Calculated properties

formula, case, functional, remark, ¹⁷O quadrupolar coupling constant C_Q [MHz], quadrupole asymmetry parameter η
amorphous Ga₂O₃, "O atom (neighbours Ga at 1.77 Å (which has 4 O), Ga at 1.78 Å (4 O); 1.89 Å from the defect) at an O vacancy (charge +2; the missing O was bonded to 3 Ga; nearest metals Ga at 2.4 Å, Ga at 2.7 Å, Ga at 2.8 Å, Ga at 3.0 Å and Ga at 3.0 Å)", LAK on r2SCAN geometries, such values missed their lab check; a learned potential made the glass, -5.34, 0.46